Crystal	Space group	Method	Remark	Energy of mixing from Mn2Co5 and Fe2Co5 in the R-3m structure [meV/atom]
monoclinic MnFe3Co10	#6	HSE	doubtful: it includes the strain energy of another functional's geometry	-8.445